Calculated properties

We ran DFT (PBE) on HfWO4 in Pc (+3% strain along [001], no Poisson relaxation) and found that its mean density of states in a window of roughly ±0.4 eV centred on E_F is 0.379 states/eV per atom, its strain energy per atom is 11.49 meV/atom and its tension-positive uniaxial stress is 10.92 GPa.
When HfMoAs2O2 in C2/m is calculated with r2SCAN meta-GGA, the mean density of states in a window of roughly ±0.4 eV centred on E_F is 0.266 states/eV per atom.